DFT results

* Ni2AuSn [Fm-3m]: LDA bulk modulus 191 GPa
* LaCu2Ag3 [P6/mmm]: OFR2 calculated band gap 0.0 eV
* In4S2Te3Se [P1], +2% biaxial strain in the (010) plane, other dimensions held: WC calculated smallest direct gap 0.904 eV
* BaSrHf2O6 [R3], at 5 GPa: r²SCAN static dielectric constant 12
* Zn3NCl2I [Pm]: r²SCAN static dielectric constant 8
* LaZnAs [P63/mmc]: WC density of states within about 0.2 eV of the Fermi level 0.346 states/eV per atom
* gallium orthoniobate (GaNbO4) [I-4]: r²SCAN (remark: doubtful) hole mass (harmonic mean over directions) 3.853 m_e
* Hf2RuN3 [Immm]: r²SCAN density of states within about 0.2 eV of the Fermi level 0.229 states/eV per atom
* Hf3InB [Pm-3m]: PBEsol volume 19 Å³ per atom
* Cd3HgSe4 [P-43m]: GAM lowest optical phonon at the zone centre (negative if imaginary) 30.62 cm⁻¹
* Hg2Zn2S3Se [P3m1]: PET-OMat-S (machine-learned potential) (remark: without LO-TO splitting) highest zone-center phonon 313 cm⁻¹
* magnesium orthogermanate (Mg2GeO4) [Cmc21]: PBEsol lowest optical phonon at the zone centre (negative if imaginary) 65.78 cm⁻¹, mean electronic relative permittivity 3.708, long-wavelength refractive index (mean over directions) 1.926; vs experiment: Mg2GeO4 (spinel, Fd-3m): refractive index 1.768 (at 589 nm)